First-principles data

1. Gd2VO4(PO4) [I-4m2]: r2SCAN meta-GGA shortest P–O distance 1.55 Å, shortest V–O distance 1.70 Å, shortest Gd–O distance 2.30 Å
2. Ba6La2Co4O15 [Cc]: r²SCAN+U shortest Co–O distance 1.80 Å, shortest La–O distance 2.37 Å, shortest Ba–O distance 2.55 Å